Calculated properties

Calculations on Al3Hf3N (Fd-3m) with r2SCAN meta-GGA yield a volume of 15.9 Å³/atom. Calculations on a neutral Se-site vacancy in Ga5Hg4CsSe12 (P1) (Se-rich) with r²SCAN+rVV10 yield a defect formation energy of 1.46 eV. Calculations on InBa2O3F (P4/nmm) with HSE06 hybrid DFT yield a volume of 17.3 Å³/atom. With the study of doping limits (r²SCAN, against HSE06's band edges), we obtain for orthorhombic perovskite samarium scandate a n-type doping limit below the conduction-band bottom of 0.633 eV and a p-type doping limit above the valence-band top of 0.69 eV. Calculations on MoPbO2 (C2/m) with r2SCAN meta-GGA yield a density of 8.75 g/cm³ and a cohesive energy of 4.86 eV/atom. With the study of a defect in HSE06 (with r²SCAN+rVV10's lattice and size correction), we obtain for interstitial S in ZrSnO3 (R-3) a defect's donor level by HSE06, below the conduction-band bottom of 2.66 eV, a defect's acceptor level by HSE06, above the valence-band top of 1.28 eV and a defect's deepest level by HSE06, from the nearer band edge of 1.28 eV. Calculations on Ta2ScS6 (C2/m) with r²SCAN+rVV10 yield a net moment of 0.00 μB/atom. With r²SCAN+rVV10, we obtain for BiRhPu (Pnma) a volume of 22.8 Å³/atom. With r²SCAN+rVV10, we obtain for ZrCoBi (F-43m) an energy of formation of -0.44 eV/atom. Calculations on Hf15SiO32 (P1) with r2SCAN meta-GGA yield a shear modulus of 91 GPa and a Young's modulus of 236 GPa. With r2SCAN meta-GGA, we obtain for the (01-15) surface of MnNi4Al3 (R-3m) a work function of 4.43 eV. Calculations on Co11Ti2 (R-3m) with r2SCAN meta-GGA yield a net moment of 1.25 μB/atom.